InPbClI2 (Cmcm), sheet, 2 layers by SOGGA => VBM depth below vacuum 5.3 eV
InGaP₂(112̄0) surface (R3̄m), 6.0 Å slab by HISS+SOC => VBM depth below vacuum 5.3 eV
Ge3Si (I-42d), (110) surface, 15.9 Å film, hydrogen-capped by LDA => VBM depth below vacuum 4.1 eV
Gd₂Ge₂O₇(110) surface (C2/m), 16.6 Å slab by r2SCAN => VBM depth below vacuum 6.6 eV